- Rh5Pt in P-62m, No. 189, neutral missing rhodium atom (V_Rh) (next to 2 Pt and 10 Rh), 36-site supercell: r2SCAN average outward relaxation of the first-neighbor shell around the defect -0.048 Å, largest atomic shift in the host crystal 0.062 Å
- MnCo3B2 in Fmm2, neutral Mn-on-Co antisite (next to 4 B, 7 Co and 4 Mn), 36-atom cell: PBEsol average outward relaxation of the first-neighbor shell around the defect -0.001 Å, largest atomic shift in the host crystal 0.019 Å